DFT results

Formula; Symmetry; System; Method; Result
Ti4Be2O; Fd-3m, No. 227; partner: Mg(0001); r2SCAN+rVV10; interfacial adhesion work W_adh with Mg(0001) at the r²SCAN+rVV10 level 2.54 J/m^2
KY3ThCoNi2C9; Pmn2_1, No. 31; partner: Mg(0001); r2SCAN+rVV10; "interfacial adhesion work W_adh with Mg(0001) at the r²SCAN+rVV10 level 0.40 J/m^2; ratio of work of adhesion to work of cohesion for the interface with Mg(0001) (DFT, r2SCAN+rVV10) 0.28; r2SCAN+rVV10 interfacial energy with Mg(0001) 0.65 J/m^2"
KY2NiC5; Pmn2_1, No. 31; partner: Mg(0001); r2SCAN+rVV10; "interfacial adhesion work W_adh with Mg(0001) at the r²SCAN+rVV10 level 0.40 J/m^2; ratio of work of adhesion to work of cohesion for the interface with Mg(0001) (DFT, r2SCAN+rVV10) 0.28; r2SCAN+rVV10 interfacial energy with Mg(0001) 0.68 J/m^2"
CaY6Te8; Fm-3m, No. 225; -; r2SCAN+rVV10; "interfacial adhesion work W_adh with Mg(0001) at the r²SCAN+rVV10 level 0.75 J/m^2; ratio of work of adhesion to work of cohesion for the interface with Mg(0001) (DFT, r2SCAN+rVV10) 0.53"
Hf6NiAlSb; P-6, No. 174; partner: Mg(0001); r2SCAN+rVV10; "interfacial adhesion work W_adh with Mg(0001) at the r²SCAN+rVV10 level 2.33 J/m^2; ratio of work of adhesion to work of cohesion for the interface with Mg(0001) (DFT, r2SCAN+rVV10) 1.65"
Ti4Co2O; Fd-3m, No. 227; partner: Mg(0001); r2SCAN+rVV10; interfacial adhesion work W_adh with Mg(0001) at the r²SCAN+rVV10 level 3.12 J/m^2
YNi2Si2; P4/nmm; -; r2SCAN+rVV10; interfacial adhesion work W_adh with Mg(0001) at the r²SCAN+rVV10 level 2.03 J/m^2
HoMgPt; P-62m, No. 189; partner: Mg(0001); r2SCAN+rVV10; "interfacial adhesion work W_adh with Mg(0001) at the r²SCAN+rVV10 level 1.81 J/m^2; ratio of work of adhesion to work of cohesion for the interface with Mg(0001) (DFT, r2SCAN+rVV10) 1.28"
IrAl3; P6_3/mmc, No. 194; partner: Mg(0001), face: (1 1 0); r2SCAN+rVV10; "interfacial adhesion work W_adh with Mg(0001) at the r²SCAN+rVV10 level 1.69 J/m^2; ratio of work of adhesion to work of cohesion for the interface with Mg(0001) (DFT, r2SCAN+rVV10) 1.20; r2SCAN+rVV10 interfacial energy with Mg(0001) 0.58 J/m^2"
V6CN2; P312, No. 149; partner: Mg(0001); r2SCAN+rVV10; "interfacial adhesion work W_adh with Mg(0001) at the r²SCAN+rVV10 level 3.01 J/m^2; ratio of work of adhesion to work of cohesion for the interface with Mg(0001) (DFT, r2SCAN+rVV10) 2.13"